Ti(CH3)Cl3 adsorbed on Al-terminated γ-TiAl(110) precovered with 6.6 C2H5 per nm², 1.37 nm² cell
functional: rev-vdW-DF2
remark: the surface itself rearranges; an adsorbed state may be short-lived; may include a further rebuilding of the surface
net charge of the adsorbed species by Bader analysis: -0.09 e
adsorbate-induced work function change: 0.40 eV
highest harmonic vibrational frequency of the adsorbate: 3012 1/cm

SiH₂Cl₂ adsorbed on Si-terminated RhSi(011) (MnP type, axes b < a < c) carrying 17.7 preadsorbed F per nm², 1.58 nm² cell
functional: rev-vdW-DF2
remark: the surface itself rearranges; the layer rearranges into a lower form than its reference; an adsorbed state may be short-lived; the layer has a lower arrangement that the search missed; may include a further rebuilding of the surface
net charge of the adsorbed species by Bader analysis: 0.04 e
adsorbate-induced work function change: -0.18 eV
highest harmonic vibrational frequency of the adsorbate: 2233 1/cm

SiH₂Cl adsorbed on Si-terminated Mo₃Si(110) precovered with 17.0 O per nm², 1.35 nm² cell
functional: rev-vdW-DF2
remark: the surface itself rearranges; the layer rearranges into a lower form than its reference; the layer has a lower arrangement that the search missed; the search may have missed a lower arrangement of the layer; may include a further rebuilding of the surface
net charge of the adsorbed species by Bader analysis: -0.12 e
adsorbate-induced work function change: -0.53 eV
highest harmonic vibrational frequency of the adsorbate: 2187 1/cm

TiI₄ on TiN(111) with surface NH groups at full coverage in the next nitrogen lattice positions, coverage 1.08 per nm², intact
functional: r2SCAN+rVV10
remark: an idealized termination
net charge of the adsorbed species by Bader partitioning: -0.58 e
work function shift upon adsorption: 2.58 eV
absolute Hirshfeld spin moment of the adsorbate: 0.77 μB